Calculated properties

Crystal & Symmetry & Method & Calculated ε(lowest unoccupied) − ε(highest occupied) [eV] \\
\hline
Ge2Sb4SeTe7 & Pm, #6 & HISS+SOC & 0.000 \\